## Pb2O3, (001) film, about 9 Å thick, with Si for the outermost Pb
HISS results
calculated Eg: 0.78 eV

## TiF in R-3m, sheet, 4 layers
HSE06+D3(BJ) results
calculated Eg: 0.00 eV

## KPtF6, (11-20) slab, thickness ≈ 7 Å, Cl substituted for the outermost F
HSE12s results
calculated Eg: 0.00 eV

## Tl2In2ZrTe4 in P-1
HSE06 results
calculated Eg: 0.51 eV

## PtNi3 in C2/m, (010) surface, 6.5 Å film
HSE06 results
calculated Eg: 0.00 eV

## LaIr2PdAl4(10-10) slab in R-3m, 6.1-Å-thick slab
HISS results
calculated Eg: 0.00 eV

## Li2RaSiS4(100) slab in I-42m, 9.9-Å-thick slab
HSE06 results
calculated Eg: 3.61 eV

## NbMoN(100) slab in P4/nmm, 6.1-Å-thick slab
HISS results
calculated Eg: 0.00 eV

## SrPbSe2(110) slab in P4/mmm, 12.3-Å-thick slab
r2SCAN+SOC results
calculated Eg: 0.94 eV

## NaHgSe in C2/m, (010) surface, 13.4 Å film
LDA results
calculated Eg: 1.60 eV

## ScHfZr2 in Pnma
HSE06 results
calculated Eg: 0.00 eV

## V4MoIr5(110) slab in P4/mmm, 5.8-Å-thick slab
PBEsol results
calculated Eg: 0.00 eV

## FeN2 in Pnnm
rVV10 results
calculated Eg: 0.00 eV

## HgGa4P4Se in R3m, (11-20) surface, 5.8 Å film
r2SCAN results
calculated Eg: 0.94 eV

## AgHg2AlSe4 in I-42m, (100) surface, 9.0 Å film
r2SCAN results
calculated Eg: 1.49 eV

## ZrTiPdIn(110) slab in P4mm, 10.6-Å-thick slab
HSEsol results
calculated Eg: 0.00 eV

## Ca2CdO3 in Immm
HSE06 results
calculated Eg: 3.58 eV

## RbNbAsO5Cl in P4/nmm, (100) surface, 10.0 Å film
HSE06 results
calculated Eg: 4.61 eV

## cubic GeTe
HSE06 results
calculated Eg: 0.45 eV
experiment: GeTe (R3m): optical gap 0.8 eV (crystalline, approximate absorption edge, probably Burstein-shifted above the true gap)

## RhCu4Zn5(110) slab in P4/mmm, 6.3-Å-thick slab
rev-vdW-DF2 results
calculated Eg: 0.00 eV

## RbLiPdF6(11-20) slab in P312, 10.5-Å-thick slab
WC results
remark: doubtful: the gap is so narrow that the bands may be crossed or inverted
calculated Eg: 0.07 eV

## Sc4GaAlN2 in P-6m2, (11-20) surface, 6.4 Å film
r2SCAN+SOC results
calculated Eg: 0.00 eV

## FePt2Ni in I-4m2
HISS results
calculated Eg: 0.00 eV

## Zr2AlSi2, (100) slab, thickness t ≈ 8 Å (ordered-cell indices), Sn substitution at the outermost Al sites
HSE06 results
calculated Eg: 0.00 eV